## Si vacancy with added 2 H near the interface of nitrided SiO2 on 4H-SiC(11-20), 2.2 Å into the 4H-SiC from interface 1
r2SCAN meta-GGA results
remark: one site in one model; the defect moves or rebonds away from this site; includes a wider rearrangement of the stack; a broken-symmetry spin state; the same calculation in HSE06 missed its lab check
transition level above valence band of 4H-SiC (+2/0): 0.21 eV

## C at an interstitial site near the interface between (0001)-oriented 4H-SiC and its Al2O3 overlayer, 2.8 Å into the amorphous Al2O3 from interface 1, the Si face, (0001), of 4H-SiC against Al2O3, bonded to 1 Al + 2 O at charge +2, bonded to 2 Al + 1 H + 1 O at charge -2
TASK results
remark: one site in one model; its rebonding leaves an atom further out short of a bond; the defect moves or rebonds away from this site; the same calculation in HSE06 missed its lab check
transition level above valence band of 4H-SiC (0/-1): 1.55 eV
transition level above valence band of 4H-SiC (-1/-2): 2.41 eV